| Compound | Symmetry | Theory | Real relative permittivity (n² − k²) at 633 nm | Imaginary part of the dielectric constant at a wavelength of 633 nm |
|---|---|---|---|---|
| ZnGa5O8 | F-43m | r2SCAN | 0.24 | 0.86 |
| LaPt3Al2 | Cmcm | r2SCAN | -3.6 | 17 |
| NbV5Ir2 | P-4m2 | r2SCAN | -4.9 | 41 |
| HfZr2P | Cmcm | r2SCAN | 2.2 | 25 |